Computed values

The (01-15) surface plane of rhombohedral zinc manganese telluride (ZnMnTe2) (R3m, rhombohedral) was studied in r2SCAN+rVV10 (remark: may be polar), where its surface energy equals 0.56 J/m2.
The (01-13) surface plane of trigonal sodium bismuth telluride (Na3Bi4Te8) (P-3m1, trigonal) was studied in r2SCAN+rVV10, where its surface energy equals 0.36 J/m2.